First-principles data

RPBE on r2SCAN+rVV10 geometries predicts that one Zr atom on free-standing monolayer 1H-MoSe2 with O in place of one Se of the upper face (remark: the same calculation in r2SCAN+rVV10 missed its lab check; the top is a crossing of two electronic states; the highest hop lies on one face, not in the crossing) has a saddle-point energy for passing through, measured from the free-atom limit of -1.80 eV and an energy at the through-sheet saddle point with respect to an adatom on the defect-free sheet of 0.08 eV.
HSE06-D3(BJ) on r2SCAN+rVV10 geometries gives one H atom on free-standing graphene with a Stone-Wales defect (remark: r2SCAN+rVV10 missed the one such barrier measured; bonds of the sheet break open; partly strain, at r2SCAN+rVV10's lattice constant) an E(TS) − E(sheet) − E(free atom) for passage through the sheet of 1.19 eV, an ETS for penetration relative to ½ H2 of 3.45 eV and a ΔETS (permeation, pristine-sheet adatom reference) of 1.96 eV.